[DFT-PBE] Sn2GeSi4 in No. 160, +1% biaxial strain in the (0001) plane: average volume per atom = 25.3 Å3/atom